{"formula": "Ba11In6O3", "sg": "I4/mcm", "xc": "r2SCAN+rVV10", "sulfurization energy using H₂S [eV per H₂S]": -1.44}